Computed values

When CdH2O2 (P3m1, No. 156) is calculated with SevenNet-0+D3(BJ) (machine-learned potential), the ΔE relative to P-3m1 is 170.9 meV per atom.

We ran SCAN on Al4AsSb3 (I-42m) (+2.4% biaxial strain in the (001) plane) and found that its V/N is 28.3 Å^3/atom.

When a sheet of lead sulfide PbS is calculated with DFT (LDA), the electron affinity χ is 3.14 eV.

We ran DFT-PBEsol on La2Ti2O7 (Cmc21) (-2.4% uniaxial strain along [010]) and found that its electron effective mass m* is 1.39 m_e.

When L12 Cu3Pd (started as Pm-3m) is calculated with MEAM (force field), the energy relative to the P4/mmm (form 1) phase is 3.33 meV per atom.

We ran DFT-PBEsol on TiO2-II (Pbcn) and found that its static dielectric constant ε_0 is 67.6. Experiment gives TiO2 (rutile, P42/mnm) a static permittivity of 100 (ceramic).

When scheelite-type GeO4Zr is calculated with DFT (r2SCAN), the calculated band-gap energy is 4.60 eV.

We ran PET-OMat-S+D3(BJ) (machine-learned potential) on the magnesium lanthanum oxide MgLa2O4 (I4/mmm, No. 139) (+1.6% biaxial strain in the (001) plane) and found that its E_strain is 4.844 meV per atom and its average in-plane stress (σ_xx + σ_yy)/2 (tensile > 0) is 3.495 GPa.

When Ge2HfO8Si (Pmmm, No. 47) is calculated with DFT-PBE, the density is 6.549 g/cm3, the average distance from each atom to its closest neighbor is 1.883 angstrom, the lattice parameter a is 2.940 angstrom, the b-axis lattice constant is 6.368 angstrom and the length of lattice vector c is 6.500 angstrom.

When the titanium chromium nitride TiCrN2 (P4/mmm, No. 123) (on the lattice of TiMoN2) is calculated with optB86b-vdW, the D(E) averaged from about 0.2 eV below to about 0.2 eV above E_F is 0.380 states/eV per atom, the mean Fermi speed is 5.087 10⁵ m/s, the spin polarization P close to the Fermi level is -11.38 % and the max. atomic spin moment m_s is 2.510 μ_B.

We ran DFT-PBEsol on the scandium aluminum gallium oxide Sc2AlGaO6 (R3, No. 146) (+2.4% biaxial strain in the (0001) plane, other dimensions held) and found that its average distance from each atom to its closest neighbor is 1.970 angstrom, its minimum first-shell coordination distance d_min of Ga is 1.965 angstrom and its d_max from Ga to its first coordination shell is 2.141 angstrom.

We ran RPBE on the Co-Ag-Al compound CoAgAl (I4mm, No. 107) and found that its mean Fermi speed is 4.344 10⁵ m/s.

When a sheet of S5SeSn2Zr is calculated with DFT-PBE, the electron affinity χ is 5.77 eV.

When the manganese cobalt silver oxide Mn3Co4AgO12 (Im-3, No. 204) is calculated with PBE+U, the formation energy is -1.35 eV per atom.

We ran DFT (r2SCAN) on ordered Sn0.125Si0.875C (Pm, No. 6) and found that its calculated band-gap energy is 1.84 eV.

When Pt2Ni2GeSi3 (Pm) (-0.8% biaxial strain in the (001) plane) is calculated with DFT-PBEsol, the d_max from Pt to its first coordination shell is 2.942 angstrom and the lattice strain perpendicular to the (001) planes is 0.900 %.

When AuBe (Pm-3m) is calculated with DFT-PBE (remark: doubtful), the isotropic shear modulus μ (Hill approximation) is 124.0 GPa and the modulus of elasticity (Hill average) is 330.6 GPa.

We ran DFT-PBEsol on MgCdZn2S4 (P3m1) and found that its calculated smallest valence-to-conduction band gap at the same k-point is 1.611 eV.

When AsIn5P3Sb (R3m, No. 160) is calculated with PET-OMAD-S (machine-learned potential), the formation energy is -0.15 eV per atom.

When BiGe2S5Sb (P3m1, No. 156) is calculated with DFT (LDA), the V/N is 21.4 Å^3/atom.

We ran DFT (LDA) on GeN8Si3Sn2 (Pm, No. 6) (+2.4% uniaxial strain along [001]) and found that its calculated band-gap energy is 1.92 eV.

When the lithium indium sulfide LiInS2 (Pmmm, No. 47) is calculated with DFT-PBE, the electron effective mass m* is 0.52 m_e.

We ran DFT-PBE on the lanthanum aluminum oxide LaAlO3 (Imma, No. 74) (+3.6% biaxial strain in the (001) plane) and found that its E_strain is 31.75 meV per atom and its average in-plane stress (σ_xx + σ_yy)/2 (tensile > 0) is 11.83 GPa.

When AsMn2Na2P (P4mm, No. 99) (spins ferromagnetic) is calculated with DFT (r2SCAN) (remark: doubtful: it includes the strain energy of another functional's geometry), the formation energy is -0.41 eV per atom.